Calculated properties

Compound	Space group	System	Functional	Remark	Result
MgPtRhIn	F-43m, cubic	-	DFT (r2SCAN)	-	density 11.31 g/cm³; mean distance to the nearest neighbour 2.752 Å; lattice constant a 6.355 Å; mean distance from the Rh site to its 8 nearest neighbours 2.752 Å
CsLiZnS₂	I-4m2, tetragonal	-	DFT (LDA)	-	formation energy -1.35 eV per atom
Ta₈AlGaGe₂	P422, tetragonal	(001) in-plane biaxial strain of -2.4%	DFT (r2SCAN)	-	density of states within about 0.4 eV of the Fermi level 0.518 states/eV per atom; energy relative to the unstrained cell 21.70 meV/atom; mean in-plane stress, positive in tension -8.633 GPa
fluorite-type PtSn₂	-	-	MACE-MPA-0 (machine-learned potential)	without LO-TO splitting	highest zone-center phonon frequency 124 cm⁻¹
ThCr2Si2-type SrCo₂Si₂	I4/mmm, tetragonal	-	hybrid DFT (HSE06)	without LO-TO splitting	highest zone-center phonon frequency 407 cm⁻¹
LiSrSb	P4/nmm, tetragonal	-	LMBJ	doubtful	mean electron effective mass 0.57 electron masses
BiSbSeTe₂	P2/m, monoclinic	-	vdW-DF3-opt1	-	volume 31.2 Å³ per atom
LiYS₂	P4/mmm, tetragonal	-	SCAN0	-	theoretical smallest direct gap 2.294 eV
CdGaSbS	R3m, rhombohedral	-	MACE-MPA-0 (machine-learned potential)	-	volume 28.1 Å³ per atom
LiAgAl₂S₄	I-42m, tetragonal	-	vdW-DF2	-	elastic constant C44 24.41 GPa; Poisson's ratio (Hill average) 0.308; longitudinal speed of sound in a polycrystal 5.366 km/s; transverse speed of sound in a polycrystal 2.827 km/s; elastic Debye temperature 337.4 K
BaAgCuZn	R3m, rhombohedral	-	SevenNet-l3i5 (machine-learned potential)	-	formation energy -0.15 eV per atom
AlBiO3	C2/m	-	hybrid DFT (HSE06)	without LO-TO splitting	highest zone-center phonon frequency 662 cm⁻¹
MoCu₃	P6₃/mmc, hexagonal	-	BEEF-vdW	-	volume 13.3 Å³ per atom
Nb4TeS7	P3m1	-	rSCAN	doubtful: it includes the strain energy of another functional's geometry	energy of mixing from NbTe2 and NbS2 in the P-3m1 structure 5.075 meV/atom
CaGe₂Zn₂	I4/mmm, tetragonal	lattice parameters set to CaCu₂Zn₂ values	r2SCAN+SOC	-	density of states within about 0.2 eV of the Fermi level 0.239 states/eV per atom
Sc4InC2S	P-6m2	-	HISS	-	theoretical band gap 0.00 eV
In₃Al₂P₂Sb₃	R3m, rhombohedral	-1.5% strain applied along the [1-100] axis	DFT (PBEsol)	-	energy relative to the unstrained cell 1.308 meV/atom; uniaxial stress, positive in tension -0.999 GPa
Ca₂Rh	Fm-3m, cubic	-	mBEEF	-	formation energy -0.20 eV per atom
In2Se	P-3m1	-	DFT (r2SCAN)	-	volume 27.5 Å³ per atom
Hg3Mg3S5Te	P3m1	-	MACE-MPA-0 (machine-learned potential)	-	volume 26.5 Å³ per atom
SnHfO3	R3m	started as R3m	DFT (PBEsol)	-	mean electronic relative permittivity 5.823; long-wavelength refractive index (mean over directions) 2.413; birefringence (extraordinary less ordinary index) -0.086
AlBN2	P3m1	-1% biaxial strain in the (0001) plane	DFT (r2SCAN)	-	energy relative to the unstrained cell 3.311 meV/atom; mean in-plane stress, positive in tension -6.081 GPa
Zr₂RuSi₂	Immm, orthorhombic	-0.5% strain applied along the [001] axis	hybrid DFT (HSE06)	-	density of states within about 0.2 eV of the Fermi level 0.424 states/eV per atom; energy relative to the unstrained cell 0.419 meV/atom; uniaxial stress, positive in tension -1.556 GPa
HfTa2Al4	I4/mmm	-	AM05	doubtful: the average over energy may be far from the value at the Fermi level itself, and can even change the other way	density of states within about 0.2 eV of the Fermi level 0.326 states/eV per atom